Simulation summary

crystal  symmetry  system  functional  remark  result
ordered Si0.5Ge0.5  P63/mmc  at a pressure of 2 GPa  PBEsol  -  volume 17.3 Å³/atom
GaSc2Y3N6  P2/m  -  PET-OMat-S (machine-learned potential)  without LO-TO splitting  highest zone-center phonon 617 cm-1
InCd2AgS4  Pmn21  -  PET-MAD-S 1.6 (machine-learned potential)  -  bulk modulus 58 GPa
PbGe3  P-6m2  -  MACE-MPA-0 (machine-learned potential)  -  bulk modulus 47 GPa
GaCuSiO4  C2/m  -  r²SCAN  -  volume 10.2 Å³/atom
ordered Zr0.5Ti0.5S2  P-3m1  -  MACE-MPA-0 (machine-learned potential)  doubtful: it includes the strain energy of another functional's geometry  formation energy -1.34 eV/atom
CoRh  R-3m  -  PBEsol  -  volume 12.2 Å³/atom
KLiTa2Se6  R3  -  MACE-MPA-0 (machine-learned potential)  -  formation energy -0.73 eV/atom